Computed values

| Compound | Case | Theory | Remark | Energy change on moving the solute from a substitutional site in bulk Mo to the segregation site [eV] |
|---|---|---|---|---|
| Ag at the Σ13 symmetric tilt grain boundary of bcc Mo with boundary plane (510) and tilt axis [001] | substituting for Mo 3.0 Å from the boundary plane, one solute atom per 0.76 nm² | r²SCAN | this method missed its lab check | -0.16 |